formula  space group  case  theory  remark  result
HgCuSeBr  Pmma  O atom occupying a Br lattice site (O$_{Br}$), atomic position 2e: 0.25, 0, 0.49  DFT-HSE06  further charges may be stable  (0/-) thermodynamic transition level above the valence band edge 0.58 eV; (0/-) thermodynamic transition level below the conduction band edge 1.23 eV
ZnGeAsP  Cc  C atom occupying an As lattice site (C$_{As}$), in the growth regime where the defect forms most readily  r2SCAN with HSE06 band edges  -  formation energy (charge 0, Fermi level at VBM) 2.69 eV; formation energy (charge -1, Fermi level at VBM) 2.72 eV
UO$_{2}$F$_{2}$  R$\bar{3}$m  -  r2SCAN+rVV10  -  exfoliation energy normalised by in-plane area 12.5 meV/Å²; exfoliation energy per atom 38 meV atom⁻¹; IE (monolayer) 9.21 eV
YAsS  Pnma  (001) surface, ending in YAsS over YAsS  DFT-r2SCAN  -  outward displacement of the outermost S atoms relative to the slab centre 0.10 Å; outward displacement of the outermost Y atoms relative to the slab centre -0.41 Å; outward displacement of the outermost As atoms relative to the slab centre -0.06 Å